Computed values

Task: estimate the PBEsol+DMFT result for RhIn4(001) surface (No. 123) (slab thickness = 6.0 Å).
Answer: maximum long-time d-shell magnetic moment in the paramagnetic phase 0.077 Bohr magnetons, largest instantaneous d-shell magnetic moment 1.099 Bohr magnetons and quasiparticle mass renormalisation 1.040

Task: estimate the PBEsol+DMFT result for the (100) surface of MnPdNiGa (I-4m2) (7.6 Å film).
Answer: maximum long-time d-shell magnetic moment in the paramagnetic phase 4.026 Bohr magnetons and largest instantaneous d-shell magnetic moment 4.093 Bohr magnetons

Q: What does PBEsol+DMFT give for Ge on the Al site (Ge_Al) in Ti2VIr2CoAl2 (No. 115) (sublattice concentration 1/8)?
A: The maximum long-time d-shell magnetic moment in the paramagnetic phase is 2.344 Bohr magnetons and the largest instantaneous d-shell magnetic moment is 2.766 Bohr magnetons.

Task: estimate the PBEsol+DMFT result for Hf2MnIr(110) surface (No. 123) (slab thickness = 4.5 Å).
Answer: maximum long-time d-shell magnetic moment in the paramagnetic phase 2.388 Bohr magnetons and largest instantaneous d-shell magnetic moment 2.918 Bohr magnetons